Calculated properties

monoclinic CrAgO3F [No. 12] / r²SCAN / number of 4d electrons per silver atom in filled states 9.8 / occupied Ag 4d band center relative to the valence band maximum -1.37 eV / number of 3d electrons per chromium atom in filled states 3.9 / occupied Cr 3d band center relative to the valence band maximum -4.78 eV / number of 2p electrons per oxygen atom in filled states 4.6 / occupied O 2p band center relative to the valence band maximum -3.41 eV
triclinic C28H22N2Nd2O18 [No. 2] / r2SCAN+rVV10 / number of 2p electrons per carbon atom in filled states 2.6 / occupied C 2p band center relative to the valence band maximum -5.25 eV / number of 2p electrons per oxygen atom in filled states 4.7 / occupied O 2p band center relative to the valence band maximum -3.43 eV
triclinic Mn8MoSc3 [No. 1] / r²SCAN / number of 3d electrons per scandium atom in filled states 1.9 / scandium 3d band centre (filled states only, Fermi level at zero) -1.54 eV / number of 4d electrons per molybdenum atom in filled states 5.6 / molybdenum 4d band centre (filled states only, Fermi level at zero) -1.54 eV / number of 3d electrons per manganese atom in filled states 5.6 / manganese 3d band centre (filled states only, Fermi level at zero) -2.93 eV
tetragonal Ta3S2 [No. 139] / r2SCAN+rVV10 / number of 5d electrons per tantalum atom in filled states 4.0 / tantalum 5d band centre (filled states only, Fermi level at zero) -3.26 eV / number of 3p electrons per sulfur atom in filled states 4.4 / sulfur 3p band centre (filled states only, Fermi level at zero) -5.68 eV
monoclinic Sc4PTe2S [No. 10] / r²SCAN / number of 5p electrons per tellurium atom in filled states 4.7 / tellurium 5p band centre (filled states only, Fermi level at zero) -3.89 eV / number of 3p electrons per sulfur atom in filled states 4.8 / sulfur 3p band centre (filled states only, Fermi level at zero) -5.53 eV
tetragonal thallium hexachloroosmate [No. 139] / r2SCAN+rVV10 / number of 6s electrons per thallium atom in filled states 2.0 / occupied Tl 6s band center relative to the valence band maximum -4.15 eV / number of 6p electrons per thallium atom in filled states 0.7 / number of 5d electrons per osmium atom in filled states 6.1 / occupied Os 5d band center relative to the valence band maximum -3.66 eV / number of 3p electrons per chlorine atom in filled states 5.3
triclinic WNb2MnLi4O12 [No. 1] / r2SCAN+U / number of 2p electrons per oxygen atom in filled states 4.9 / occupied O 2p band center relative to the valence band maximum -2.37 eV
monoclinic Au2Sr5 [No. 15] / r²SCAN / number of 5d electrons per gold atom in filled states 9.9 / gold 5d band centre (filled states only, Fermi level at zero) -4.72 eV